r²SCAN+rVV10 gives a (212)-oriented surface of AcKS₂ (No. 123) (remark: perhaps lowered by a distortion) a surface energy σ of 0.60 J/m^2.
r²SCAN predicts that a (001)-oriented surface of ScSbO₄ (No. 14) has a surface energy σ of 1.38 J/m^2.
r²SCAN+U gives a (021)-oriented surface of W₃O₈ (No. 65) a surface energy σ of 0.60 J/m^2.
r²SCAN gives a (111)-oriented surface of Re₂PrSiC (No. 63) a surface energy σ of 2.16 J/m^2.
r²SCAN predicts that a (102)-oriented surface of PdBeSe₂ (No. 131) has a surface energy σ of 0.70 J/m^2.
r²SCAN gives a (10-1)-oriented surface of Ti₃Zn₂O₈ (No. 2) a surface energy σ of 0.72 J/m^2.
r²SCAN gives a (031)-oriented surface of ordered SnTe₀.₅S₀.₅ (No. 31) a surface energy σ of 0.19 J/m^2.
r²SCAN gives the (311) surface of LiGa2 (Cmmm) a surface energy σ of 0.53 J/m^2.
r²SCAN gives a (100)-oriented surface of Bi₄GeO₇Te (No. 26) (remark: may be polar) a surface energy σ of 1.10 J/m^2.
r²SCAN gives the (11-20) surface of Ti5In3 (P63/mcm) (remark: perhaps lowered by a distortion) a surface energy σ of 1.54 J/m^2.
r²SCAN predicts that a (010)-oriented surface of OsRuRe (No. 40) has a surface energy σ of 3.33 J/m^2.
GGA-PBEsol predicts that a (01-11)-oriented surface of ZrSc₃H₄S₂ (No. 156) has a surface energy σ of 1.20 J/m^2.
r²SCAN gives the (131) surface of RuAlB (Cmcm) a surface energy σ of 0.97 J/m^2.
r²SCAN predicts that a (01-15)-oriented surface of AgMg₂B₂ (No. 166) has a surface energy σ of 1.16 J/m^2.
r²SCAN gives a (001)-oriented surface of Sc₄Ca₃O₈ (No. 63) a surface energy σ of 1.06 J/m^2.
r²SCAN gives a (31-1)-oriented surface of MoHg₂O₄ (No. 15) a surface energy σ of 0.25 J/m^2.